At the BEEF-vdW level, the (110) facet of Fe-Pt-Pd-Ni compound Fe6PtPdNi2 [No. 99] (7.5 Å film) shows a density of states N(E) averaged over approximately EF ± 0.2 eV of 0.939 states/eV per atom, an electron spin polarization in an energy window around EF of -62.16 % and a maximum local spin moment of 3.055 μ_B.